{"formula": "reaction Ru(C2H5)Cp(CO)2* + O* → Ru(C2H5)Cp(CO)* + CO2* on Ru(10-15)", "xc": "harmonic transition-state theory on r2SCAN+rVV10//rev-vdW-DF2", "remark": "the same calculation in rev-vdW-DF2 missed its lab check on barriers; a lower path, on which other bonds change too, may exist; a much lower path may exist", "log10 of the forward rate coefficient in s⁻¹ per surface site at 200 °C, for unit coverages of the reactants": -10.7, "log10 of the forward rate coefficient in s⁻¹ per surface site at 300 °C, for unit coverages of the reactants": -6.5, "log10 of the forward rate coefficient in s⁻¹ per surface site at 400 °C, for unit coverages of the reactants": -3.6, "log10 of the reverse rate coefficient in s⁻¹ per surface site at 300 °C, for unit coverages of the reacting species": -15.1}
{"formula": "the Os2Al3-type Ru2Al3(110) / 7 atomic planes of Ta-terminated rock-salt TaN(111) / Os2Al3-type Ru2Al3(110) junction", "case": "listed from the bottom up, matched at 4:15:4 surface cells, strained by up to 3.2%, each crystal's close-packed rows turned from the last one's by 11° then 11°", "xc": "PBEsol", "remark": "the same calculation in r2SCAN missed its lab check; an idealized interface", "W_adh of the upper Ru2Al3 on TaN [J/m2]": 4.76}
{"formula": "a-InGaZnO (In:Ga:Zn = 1:1:4)", "case": "Ga atom (neighbours O at 1.81, 1.82 and 1.93 Å; nearest metal Zn at 2.96 Å; 1.62 Å from the defect) with the most spin in its sphere at an O vacancy (charge +1; the missing O was bonded to 2 Ga and 1 Zn; nearest metals Ga at 1.6 Å, Zn at 1.8 Å, Ga at 2.0 Å, Ga at 3.3 Å and Ga at 3.4 Å)", "xc": "r2SCAN", "remark": "a learned potential made the glass; it may ionize in a larger cell; this form is never the stable one in HSE06", "s-like net spin within the atom's PAW radius [electrons]": 0.069, "p-orbital spin population in the atom's PAW sphere [electrons]": 0.077, "local d spin magnetization in the PAW sphere [electrons]": 0.013}
{"formula": "C15 YPt2", "case": "r2SCAN structure", "xc": "HSE06 + Boltzmann transport with a constant mean free path", "remark": "not checked against measurements", "orbital MR (B ⊥ I, Bλ = 100 T nm, three-axis average) [%]": 1.2, "orbital MR (B ⊥ I, Bλ = 1000 T nm, three-axis average) [%]": 53, "longitudinal orbital magnetoresistance Δρ/ρ at Bℓ = 100 T nm, averaged over three axes [%]": 0.46, "longitudinal orbital magnetoresistance Δρ/ρ at Bℓ = 1000 T nm, averaged over three axes [%]": 11}
{"formula": "gaseous Si(NSi2H6)⁻", "case": "anion of: (disilylamido)silicon", "xc": "ωB97M-V//ωB97X-D3(BJ)", "spin multiplicity of the ground state": 3}
{"formula": "bare α-Al2O3(0001)", "case": "etch step (*F)2(*O)3AlF → the surface without it + AlF3(g) (AlF3 leaving; once the site has reacted with 3 HF), 1.37 nm² cell", "xc": "HSE06-D3(BJ)//r2SCAN+rVV10", "remark": "not checked against measurements; other bonds change too", "reaction energy with the separated products as the final state [eV]": 5.97, "energy change on desorption of the gaseous product [eV]": 4.74}
{"formula": "an isolated pair of neutral Zn and Hg atoms", "case": "lowest electronic state found, relative to the separate atoms", "xc": "scalar-relativistic LDA", "remark": "not checked against measurements", "potential energy of interaction with the atoms 2.4 Å apart [eV]": 0.040, "potential energy of interaction with the atoms 2.6 Å apart [eV]": -0.174, "potential energy of interaction with the atoms 2.8 Å apart [eV]": -0.233}
{"formula": "a shorted capacitor of wurtzite AlN (0001) between MoSi2(110) electrodes", "case": "8 cation planes thick, tetragonal MoSi2 strained to fit the film, abrupt single-domain model", "xc": "PBEsol with a finer k-mesh on r2SCAN+rVV10 geometries", "remark": "the same calculation in r2SCAN+rVV10 missed its lab check; an electrode reconstructed; includes any change in the interface's bonding", "electron barrier change ΔΦn upon polarization switching (away from the electrode minus toward it) [eV]": 0.05}
{"formula": "gas-phase dissociative electron attachment e⁻ + SeMe(SMe) → Se(SMe) + CH3⁻", "xc": "CCSD(T)//ωB97X-D3(BJ)", "remark": "not checked against measurements", "thermodynamic threshold (T = 0 K) [eV]": 2.24}
{"formula": "Gd-doped rutile TiO2 with 2 Gd replacing Ti and 1 O vacancy per 8 formula units", "case": "lowest arrangement found, stress-free, space group Imm2, the ideal rutile cell's axes a ≤ b", "xc": "PBEsol", "remark": "the same calculation in PBEsol on the r2SCAN+rVV10 structure missed its lab check; its symmetry isn't settled", "electronic dielectric constant along a": 5.31, "bb component of the electronic dielectric tensor": 5.31, "optical-frequency dielectric constant for E ∥ c": 5.91}
{"formula": "Si dangling bond (backed by three Si) near the interface of HfO2/nitrided SiO2 on Si(001)", "case": "1.1 Å into the Si from interface 1, the upper (001) face of Si against SiO2", "xc": "HSE06", "remark": "one site in one model; this method failed its lab check", "defect level (+1/0) above EV of silicon [eV]": 0.40, "E_CBM(Si) − ε(+1/0) [eV]": 0.72, "thermodynamic transition level ε(+1/0) relative to the valence band maximum of amorphous SiO2 [eV]": 4.17, "E_CBM(a-SiO2) − ε(+1/0) [eV]": 3.31, "thermodynamic transition level ε(+1/0) relative to the valence band maximum of amorphous HfO2 [eV]": 3.47, "E_CBM(a-HfO2) − ε(+1/0) [eV]": 2.09}
{"formula": "single Si atom adsorbed on clean TiN(100)", "xc": "r2SCAN+rVV10", "nearest-neighbor N distance at the saddle point of the minimum-barrier hop [Å]": 2.05, "vertical distance above the clean surface's outermost atom at the saddle of the minimum-barrier hop [Å]": 1.59, "Bader charge at the saddle point of the lowest-barrier hop [e]": 0.47, "absolute Hirshfeld spin moment of the adatom at the saddle point of the easiest hop [μB]": 0.00}
{"formula": "amorphous Hf2Si2O5N2", "case": "reaction Hf-N + H2O → Hf-OH + H-N of one molecule with one Hf-N bond, at one 2.08 Å bond picked as typical, with the attacked Hf bonded to 5 O and 2 N, and the leaving N to 1 Si and 2 Hf at angles of 106° and 122° to the bond", "xc": "rev-vdW-DF2 on r2SCAN+rVV10 geometries", "remark": "barely checked against measurements; a learned potential made the glass; other bonds change too; probably about 0.2 eV too low, to judge by coupled cluster on molecules; the search is unsure in glasses with a metal; includes the molecule's move from another atom, where it may react more easily; the attacked bond doesn't fully break", "ΔE‡ relative to the molecule's lowest minimum beside the bond [eV]": 1.61}
{"formula": "Pca2₁ HfO2 with Sc on 12.5% and Nb on 12.5% of the cation sites", "case": "stress-free, one quasi-random Hf24Sc4Nb4O64 cell", "xc": "r2SCAN+rVV10", "mean Sc charge state from Bader partitioning, positive for electron loss [e]": 2.13, "mean Hf charge state from Bader partitioning, positive for electron loss [e]": 2.73, "mean Nb charge state from Bader partitioning, positive for electron loss [e]": 2.88, "mean O charge state from Bader partitioning, positive for electron loss [e]": -1.34}
{"formula": "CH4 adsorbed on fluorinated rutile TiO2(110) with 5.2 terminal and 5.2 bridging F per nm²", "case": "coverage 0.87 per nm², intact", "xc": "r2SCAN+rVV10", "remark": "the surface is metastable, as it has a lower form", "E_def(surface) [eV]": 0.00, "deformation energy of the adsorbate [eV]": 0.00, "adsorbate-surface interaction energy relative to the deformed fragments [eV]": -0.13, "nonlocal dispersion contribution to the adsorption energy [eV]": -0.09, "change in zero-point vibrational energy on adsorption [eV]": 0.03, "harmonic wavenumber of the highest-frequency adsorbate mode [cm^-1]": 3147}
{"formula": "gas-phase dissociative electron attachment e⁻ + iPrNH2 → CH3CHNH2⁻ + CH3", "case": "parent molecule: isopropylamine", "xc": "PBE0-D3(BJ)//ωB97X-D3(BJ)", "remark": "not checked against measurements", "thermodynamic threshold (T = 0 K) [eV]": 3.96}
{"formula": "C", "sg": "P6_3/mmc, #194", "case": "cleavage on the (10-10) plane, graphitic structure, a cut that shares one atomic plane's atoms between the two sides", "xc": "r2SCAN+rVV10", "remark": "r2SCAN probably overstates the clean faces' magnetism; this cut was chosen for its relaxed work, and a flat one may break fewer bonds", "tensile stress across the cleavage plane when rigidly opened by 0.15 Å [GPa]": 78.6, "tensile stress across the cleavage plane when rigidly opened by 0.3 Å [GPa]": 107.3, "tensile stress across the cleavage plane when rigidly opened by 0.45 Å [GPa]": 112.6, "tensile stress across the cleavage plane when rigidly opened by 0.6 Å [GPa]": 106.1, "tensile stress across the cleavage plane when rigidly opened by 0.8 Å [GPa]": 90.6, "tensile stress across the cleavage plane when rigidly opened by 1.05 Å [GPa]": 60.0}
{"formula": "Pt", "sg": "Fm-3m, #225", "case": "free-standing 4.98 nm thick (111) film, 22 atomic layers, 300 K, current along [10-1], by projection on atomic spheres", "xc": "PBEsol", "proportion of the total ballistic conductance G_bal in atomic plane 7, counting from the top [%]": 4.5, "proportion of the total ballistic conductance G_bal in atomic plane 8, counting from the top [%]": 4.6, "proportion of the total ballistic conductance G_bal in atomic plane 9, counting from the top [%]": 4.5, "proportion of the total ballistic conductance G_bal in atomic plane 10, counting from the top [%]": 4.6, "proportion of the total ballistic conductance G_bal in atomic plane 11, counting from the top [%]": 4.6}
{"formula": "WN", "sg": "Pm-3m", "case": "interstitial Ru", "xc": "optB86b-vdW on r2SCAN geometries", "remark": "not checked against measurements", "heat of solution of Ru from bulk ruthenium [eV]": 1.70}
{"formula": "Si(100)-(2×1):F with one F per dimer atom", "case": "etch step F2(g) → F (on a further Si and a further Si) + F (on a further Si), with the surface's Si-Si parted (the first reaction of F2 near the C-Si back bond of (*Si)CF3; once the site has reacted with 2 F2; C in place of the reacting Si atom), 1.18 nm² cell", "xc": "HSE06-D3(BJ)//r2SCAN+rVV10", "remark": "its k-points omit Γ, so the gap may be too wide; the saddle may be that of another motion", "computed gap between the highest occupied and lowest unoccupied levels of the thin slab at the TS, including surface states [eV]": 2.02}
{"formula": "gas-phase reaction C6H5NH2 + SiCl(OSiH3)3 → HCl + Si(OSiH3)3(NHC6H5)", "case": "second reactant: a molecular model of a chloride; surface modeled: silica", "xc": "PBE0-D3(BJ)//ωB97X-D3(BJ)", "remark": "not checked against measurements", "ΔrH(298 K) [kJ/mol]": 22.6}
{"formula": "m-ZrO2 (111) slab in vacuum (P21/c, 5 cation layers)", "case": "with 2 H2O taken up on each face per 49 Å² cell", "xc": "r2SCAN+rVV10", "remark": "not checked against measurements", "ECoN in cation layer 1 from the surface (mean of both sides)": 6.3, "ECoN in cation layer 2 from the surface (mean of both sides)": 6.6, "ECoN in cation layer 3 from the surface (mean of both sides)": 6.7}
{"formula": "gaseous WF5(NHtBu)", "case": "name: (tert-butylamido)pentafluorotungsten", "xc": "ωB97M-V//ωB97X-D3(BJ)", "remark": "the ion is at best metastable", "energy change of the cation on relaxation from the neutral geometry [eV]": -1.00}
{"formula": "isolated neutral Si–Rb atom pair", "case": "lowest electronic state found, head-on collision, by centre-of-mass energy", "xc": "scalar-relativistic ωB97M-V", "remark": "not checked against measurements", "r_min(E = 1000 eV) [Å]": 0.512, "r_min(E = 3000 eV) [Å]": 0.3349}
{"formula": "ScCp3 adsorbed on Al/Sc-terminated Al3Sc(111)", "xc": "detailed balance with unit sticking on rev-vdW-DF2", "remark": "this method missed its lab check on binding energies", "log10 of the rate constant for desorption in s⁻¹ at 200 °C": 2.5, "log10 of the rate constant for desorption in s⁻¹ at 300 °C": 5.1, "log10 of the rate constant for desorption in s⁻¹ at 400 °C": 6.9}
{"formula": "a-InGaZnO (In:Ga:Zn = 2:3:1)", "case": "Ga atom (neighbours O at 1.83, 1.89, 1.94 and 2.31 Å; H at 1.61 Å; nearest metal Ga at 2.90 Å; 1.61 Å from the defect) at interstitial H (charge -1; as H on metal; nearest metals Ga at 1.6 Å, Zn at 1.7 Å, Ga at 2.5 Å, Ga at 3.0 Å and In at 3.0 Å)", "xc": "HSE06 on r2SCAN geometries", "remark": "such values missed their lab check; a learned potential made the glass; usually not the lowest form at this charge; includes a lasting rearrangement of the glass", "⁷¹Ga NMR quadrupolar coupling parameter C_Q [MHz]": 19.0, "quadrupole asymmetry parameter η": 0.48}
{"formula": "wurtzite-structure AlN containing 8.33 at.% magnesium and 8.33 at.% titanium relative to total cations", "case": "(0001) film at +1% biaxial strain, one quasi-random Al40Mg4Ti4N48 cell", "xc": "LDA", "remark": "not checked against measurements", "low-frequency dielectric constant for E ⊥ c, clamped cell": 9.09, "clamped static relative permittivity along the c axis": 11.95}
{"formula": "monoclinic HfO2", "case": "point defect S_O, on the O site with 3 Hf neighbours at a mean 2.08 Å, net spin 0 μB at charge +4 and 1 μB at charge +3, in a metastable form at charge +3", "xc": "DD-r2SCAN", "remark": "it has rearranged away from the named sites; the same atoms are lower as another defect; a lower electronic state was found; one charge is never the lowest (negative U); the host also self-traps holes; such barriers missed their lab check, and real ones can be far lower", "classical hole-capture energy barrier from the crossing of the configuration-coordinate curves, initial charge +3 [eV]": 0.02, "Marcus-theory energy barrier to hole capture, initial charge +3 [eV]": 0.00}
{"formula": "MoSi2", "sg": "I4/mmm, #139", "case": "point defect Al_Si, rich limits set by the pure elements or spontaneous vacancies, ignoring other compounds", "xc": "PBEsol on r2SCAN geometries", "remark": "not checked against measurements; may not be converged with the cell's size", "Al impurity formation energy in the Mo-rich limit, referenced to bulk Al [eV]": -0.64, "Al impurity formation energy in the Si-rich limit, referenced to bulk Al [eV]": 0.26}
{"formula": "gas-phase dissociation RuCpEt → RuCp + C2H5", "xc": "B2GP-PLYP-D3(BJ)//ωB97X-D3(BJ)", "remark": "not checked against measurements", "bond dissociation energy (BDE) at 0 K [eV]": 3.20}
{"formula": "Al self-diffusion along the Σ19 (331)[1-10] symmetric tilt grain boundary in fcc Al", "xc": "PBEsol", "remark": "the same calculation in r2SCAN missed its lab check", "Em of the Al vacancy along [1-10] [eV]": 0.26, "Em of the Al vacancy along [11-6] [eV]": 0.64, "diffusion barrier of the Al self-interstitial along [1-10] [eV]": 0.27}
{"formula": "gaseous MoH2F4⁺", "case": "doublet, rearranged, cation of: tetrafluorodihydridomolybdenum", "xc": "ωB97X-D3(BJ)", "shortest Mo–H interatomic distance [Å]": 1.647, "shortest Mo–F interatomic distance [Å]": 1.765}